Simulation summary

CCSD(T)//ωB97X-D3(BJ) gives the gas-phase dissociative ionization e⁻ + allyl → CH2CHCH⁺ (rearranged) + H + 2 e⁻ (parent molecule: allyl radical) (remark: not checked against measurements) a thermochemical threshold energy at 0 K of 12.06 eV.
LAK on r2SCAN geometries gives a Zn atom (bonded to 4 O; 3.99 Å from the defect) at interstitial H (charge +1; as a hydroxyl; nearest metals Ga at 2.3 Å, Zn at 2.5 Å, In at 2.5 Å, Ga at 2.6 Å and Zn at 2.9 Å) in amorphous 2:1:2 indium-gallium-zinc oxide (remark: such values missed their lab check; a learned potential made the glass) a quadrupole coupling C_Q of ⁶⁷Zn of 9.9 MHz.
rev-vdW-DF2 with HSE06 band edges predicts that a N interstitial in cuprite (copper(I) oxide) (each chemical potential set to the energy per atom of the pure element) (remark: a lower state may be missing; not checked against measurements) has a formation energy with Fermi level in mid gap of 3.17 eV and a most stable charge with Fermi level in mid gap of 0.00 e.
ωB97M-V//PBE0-D3(BJ) gives gaseous [WI5]2 (remark: a ground state's spin is unsure) an energy of the broken-symmetry singlet relative to the triplet of 0.4 kJ/mol.